Computed values

compound; system; theory; A(¹³C) principal value (smallest in magnitude) [MHz]; intermediate-magnitude principal value of the ¹³C hyperfine tensor [MHz]; largest-magnitude principal value of the ¹³C hyperfine tensor [MHz]; core spin-polarisation contribution to the ¹³C Fermi contact term [MHz]
cubic diamond (C); aluminum–oxygen defect pair (AlC–OC), charge 0, spin 1/2, about Cs symmetry, nucleus: C with 3 C at 1.48 to 1.50 Å, with the most spin; DFT-HSE06; 68.3; 68.9; 302; -93.2
3C-SiC; zinc incorporated on the silicon sublattice (ZnSi), 3C polytype, charge 0, spin 1, about C3v symmetry, nucleus: C with 3 Si at 1.84 Å and 1 Zn at 1.96 Å, 3.36 Å from the atom with the most spin; DFT-HSE06; -2.43; -2.43; -5.81; -1.99